Simulation summary

We ran PBEsol on Pt2GeSi2 [P6_3/mmc, no. 194] and found that its cell volume per atom is 16 A^3/atom.